ZrFe3 (R-3m) / r²SCAN / net magnetization: 1.50 μ_B/atom
Hf4Ta2PbB8Bi (Imm2) / r²SCAN / net magnetization: 0.00 μ_B/atom
RuAl2 (P6222) / r²SCAN / net magnetization: 0.00 μ_B/atom
TiTa2Si6 (C222) / r²SCAN+rVV10 / net magnetization: 0.00 μ_B/atom
Zr2Cu2As3 (R-3m) / r²SCAN / net magnetization: 0.00 μ_B/atom
ScHf4O9(OH) (Pca21) / r²SCAN / net magnetization: 0.00 μ_B/atom
Ga2Ti4N3 (R-3m) / r²SCAN / net magnetization: 0.00 μ_B/atom
NaBaCuSe2 (Fddd) / r²SCAN / net magnetization: 0.00 μ_B/atom
CuCd3InS5 (P1) / r²SCAN / net magnetization: 0.00 μ_B/atom
Cs2ZnTiS4 (Fddd) / r²SCAN / net magnetization: 0.00 μ_B/atom
NaSrSc2Zn6 (R3m) / r²SCAN+rVV10 / net magnetization: 0.00 μ_B/atom
ordered Hf0.5Ti0.5O2 (Pmma) / r²SCAN+U / net magnetization: 0.00 μ_B/atom
Cu3PO4 (copper(I) phosphate) (P-3m1) / r²SCAN / net magnetization: 0.00 μ_B/atom
Rh2TiSn (P4/mmm) / r²SCAN / net magnetization: 0.00 μ_B/atom
CoNi4Be5 (R-3m) / r²SCAN / net magnetization: 0.00 μ_B/atom
Li2Pd2Be (R-3m) / r²SCAN / net magnetization: 0.00 μ_B/atom
Si12C11 (C222) / r²SCAN / net magnetization: 0.00 μ_B/atom
Sc4Os3In (P4/mmm) / r²SCAN / net magnetization: 0.00 μ_B/atom
LiBaAlTe3 (Cmcm) / r²SCAN / net magnetization: 0.00 μ_B/atom
Mo13N24 (C2/m) / r²SCAN+rVV10 / net magnetization: 0.00 μ_B/atom
Ca3PbTi4O12 (R-3) / r²SCAN / net magnetization: 0.00 μ_B/atom
RuOs3P8 (P2/m) / r²SCAN / net magnetization: 0.00 μ_B/atom
Be2AlGeSiN5 (Cc) / HSEsol / net magnetization: 0.00 μ_B/atom
Ba3MgTiWO9 (P63mc) / r²SCAN / net magnetization: 0.00 μ_B/atom
K7AsS2 (Ibam) / HSE06+D3 / net magnetization: 0.00 μ_B/atom
MgMoTeO6 (magnesium telluromolybdate) (P21212) / r²SCAN+rVV10 / net magnetization: 0.00 μ_B/atom
Ca2Hf7O16 (P-31m) / r²SCAN / net magnetization: 0.00 μ_B/atom
CaAl2S4 (calcium thioaluminate) (Fddd) / r²SCAN / net magnetization: 0.00 μ_B/atom
MgPtAl2O6 (P-1) / r²SCAN / net magnetization: 0.00 μ_B/atom
Sr3ZnIn8I32 (P1) / optB86b-vdW / net magnetization: 0.00 μ_B/atom
Zr5Ni6Sn5 (I-4m2) / r²SCAN / net magnetization: 0.00 μ_B/atom
TlNdSe2 (R-3m) / r²SCAN (remark: 4f moments left out) / net magnetization: 0.00 μ_B/atom